DFT results

According to DFT (r2SCAN), Fe₃Al₁₃ (R3c, rhombohedral) has a root-mean-square Fermi velocity of 2.17 10⁵ m/s, a plasma frequency along a of 1.67 eV, a plasma frequency along b of 1.67 eV and a plasma frequency along c of 2.40 eV.

According to r²SCAN+rVV10, Sn(SeO₃)₂ (P3̄, trigonal) has a hole self-trapping energy of 0.59 eV and a depth of the self-trapped hole's level of 1.48 eV.

At the DFT (r2SCAN) level, Ba₄Nb₆O₁₃ (P4mm, tetragonal) shows an elongation of the equilibrium shape of 1, a flatness of the equilibrium shape of 4.51, a share of the equilibrium shape on its main form of face of 70 %, a mean surface energy of the equilibrium shape of 0.55 J/m², a formation energy of a 5 nm particle of -2.700 eV per atom and a sphericity of the equilibrium shape of 0.64.

According to DFT (r2SCAN), Ta₃₆SnSi₁₇C₁₈ (P6̄m2, hexagonal) has a net moment of 0.0 μB per atom.

According to hybrid DFT (HSE06), Si₃₂C₃₁ (P4̄2m, tetragonal) has a net moment of 0.0 μB per atom.

At the r²SCAN+U level, Ti₂TcO₆ (P4₂/mnm, tetragonal) shows a largest atomic moment of 1.66 μB, a magnetisation of 0.00 T and a lead of parallel spins over the best other order of -19 meV per magnetic atom.

At the DFT (r2SCAN) level, Bi₂Te₃O₁₂ (C2/c, monoclinic) shows a volume of 14 Å³ per atom.

At the HSEsol level, GdCu₈Mg₃Si₄PTe₃Se₁₂ (Pm, monoclinic) shows a theoretical band gap of 1.8 eV.

At the DFT (r2SCAN) level, the (001) facet of YHfAu₆ (P4mm, tetragonal) shows a surface energy of 1.0 J/m².

At the DFT (r2SCAN) level, Mn₂Fe₃ (C2/c, monoclinic) shows a net moment of 3.2 μB per atom.

At the r²SCAN+rVV10 level, ZrCo (Cmcm, orthorhombic) shows a largest atomic moment of 0.95 μB, a magnetisation of 0.00 T, a size of the spin polarisation at Fermi level of 0.00 % and a lead of parallel spins over the best other order of -45 meV per magnetic atom.

According to r²SCAN+rVV10, RbVN₂ (Cmce, orthorhombic) has a volume of 18 Å³ per atom.

At the r²SCAN+rVV10 level, CsBa₂₀O₂₀ (P1, triclinic) (remark: the magnetic order is undecided) shows a net moment of 0.0 μB per atom.

According to DFT (r2SCAN), La₅Si₃O₁₃ (P6₃/m, hexagonal) has a net moment of 0.0 μB per atom.

At the DFT (PBEsol) level, CsZn₄SbTe₃O₁₆ (P1̄, triclinic) shows a shear modulus of 35 GPa and a Young's modulus of 93 GPa.

At the r²SCAN+rVV10 level, NaNb₈In (P4/nmm, tetragonal) shows a mean surface energy of the equilibrium shape of 0.74 J/m², a share of the equilibrium shape on its main form of face of 75 %, a flatness of the equilibrium shape of 5.49, an elongation of the equilibrium shape of 1, a sphericity of the equilibrium shape of 0.58 and a formation energy of a 5 nm particle of 0.180 eV per atom.